First-principles data

crystal & space group & case & functional & calculated height of the onset of absorption above the band gap [eV] & refractive index at 589 nm & birefringence at 589 nm & experiment \\
\hline
tetragonal BaTeS$_2$ & P$\bar{4}$2$_1$m, tetragonal & gap: HSE06, wavelength: 589, thickness: 500 & an independent-particle absorption spectrum (r²SCAN, shifted to HSE06's gap) & 0.41 & 3.06 & 0.032 & - \\
beta-diboron trioxide & Cmc2$_1$, orthorhombic & gap: HSE06, wavelength: 589, thickness: 500 & an independent-particle absorption spectrum (r²SCAN, shifted to HSE06's gap) & 0.29 & 1.67 & 0.020 & B2O3 (amorphous): refractive index = 1.485 (at 589 nm); B2O3 (hexagonal, P3121): size of the birefringence = 0.033 \\
trigonal CaTa$_2$O$_6$ (calcium metatantalate) & P$\bar{3}$1m, trigonal & gap: HSE06, wavelength: 589, thickness: 500 & an independent-particle absorption spectrum (r²SCAN, shifted to HSE06's gap) & 0.05 & 2.02 & 0.146 & - \\
trigonal Li$_4$BaSn$_4$Te$_7$ & P$\bar{3}$m1, trigonal & gap: HSE06, wavelength: 589, thickness: 30 & an independent-particle absorption spectrum (r²SCAN, shifted to HSE06's gap) & 0.28 & 5.26 & 0.492 & - \\